First-principles data

Within HSE, FeGa4Rh5 (space group P4/mmm) (remark: doubtful: it includes the strain energy of another functional's geometry) is found to have a formation energy of -0.86 eV/atom.
AgCa2GaN (space group P21/m) was studied in r²SCAN+SOC (remark: doubtful: it includes the strain energy of another functional's geometry), where its formation energy equals -0.62 eV/atom.
Within PBEsol+D3, AgAlO2 (space group I-42d) is found to have a formation energy of -1.95 eV/atom.
Ta3Nb5N6 (space group Amm2) was studied in PET-OMat-S (machine-learned potential), where its formation energy equals -0.96 eV/atom.
Ag4Au2InSn3 (space group Amm2) was studied in GGA-PBEsol, where its formation energy equals -0.03 eV/atom.
AgLa2Sn2 (space group P4/mbm) was studied in GGA-PBEsol, where its formation energy equals -0.64 eV/atom.
Within GGA-PBEsol, SrCaSn (space group Pnma) is found to have a formation energy of -0.72 eV/atom.
Al8Co3Cu4Rh (space group Imm2) was studied in HSE (remark: doubtful: it includes the strain energy of another functional's geometry), where its formation energy equals -0.43 eV/atom.
Pb4S4Se3Sn4Te (space group Cm) was studied in r²SCAN, where its formation energy equals -0.51 eV/atom.
IrSiY (space group Pnma) was studied in HSE (remark: doubtful: it includes the strain energy of another functional's geometry), where its formation energy equals -1.22 eV/atom.
SrGaTaO5 (space group C2/c) was studied in r²SCAN, where its formation energy equals -2.97 eV/atom.
Ca4PbTe5 (space group I4/mmm) was studied in r²SCAN+rVV10, where its formation energy equals -1.63 eV/atom.
C2F4Lu3Sc (space group Cm) was studied in PET-MAD-S 1.6+D3(BJ) (machine-learned potential), where its formation energy equals -2.73 eV/atom.
Within DFT-LDA, CaPt2AlGe (space group P4/nmm) (remark: doubtful: it includes the strain energy of another functional's geometry) is found to have a formation energy of -0.93 eV/atom.
Within vdW-DF, B6NP5 (space group P-62m) (remark: doubtful: it includes the strain energy of another functional's geometry) is found to have a formation energy of -0.12 eV/atom.
Within rev-vdW-DF2, Sn3ReSe8 (space group Cm) is found to have a formation energy of -0.14 eV/atom.
SrSn2Ge2 (space group P-3m1) was studied in DFT-LDA (remark: doubtful: it includes the strain energy of another functional's geometry), where its formation energy equals -0.32 eV/atom.
Within r²SCAN+SOC, Te6Zr5 (space group P-3m1) is found to have a formation energy of -1.03 eV/atom.
Within GGA-PBEsol, Cl8KPbRb2Sn (space group P-1) is found to have a formation energy of -1.47 eV/atom.
In the lab, O3Ti2 (R-3c) shows a formation enthalpy of -1520.9 kJ/mol (β, 298 K). Within GGA-PBEsol, corundum-type O3Ti2 (space group R-3c) is found to have a formation energy of -3.01 eV/atom.
Within GGA-PBEsol, ScZr2Zn6 (space group P6/mmm) is found to have a formation energy of -0.34 eV/atom.
Within MACE-MPA-0 (machine-learned potential), In2Pd4Ti3 (space group P-3m1) is found to have a formation energy of -0.52 eV/atom.
Within HSE, As3Bi2La8PTe2 (space group C2/m) is found to have a formation energy of -1.73 eV/atom.
GaS4Se2Ta4Te2 (space group Imm2) was studied in HSE, where its formation energy equals -0.93 eV/atom.
Within mBEEF, AsAuTe (space group Cm) (remark: doubtful: it includes the strain energy of another functional's geometry) is found to have a formation energy of -0.10 eV/atom.
Within N12, Se2TeZn3 (space group I-4m2) (remark: doubtful: it includes the strain energy of another functional's geometry) is found to have a formation energy of -0.54 eV/atom.
Au3Pt5Ti (space group Imm2) was studied in HSE, where its formation energy equals -0.37 eV/atom.
Within GGA-PBEsol, ZrTaO4 (space group P21/c) is found to have a formation energy of -3.01 eV/atom.
Ag4S4SeTe (space group Cm) was studied in HSE (remark: doubtful: it includes the strain energy of another functional's geometry), where its formation energy equals 0.06 eV/atom.
BeSSe3Zn3 (space group R3m) was studied in GGA-PBEsol, where its formation energy equals -0.73 eV/atom.
Within N12, GaN6Sc3Y2 (space group C2/m) is found to have a formation energy of -1.30 eV/atom.
Within r²SCAN+SOC, NTiZr2 (space group Immm) (remark: doubtful: it includes the strain energy of another functional's geometry) is found to have a formation energy of -1.05 eV/atom.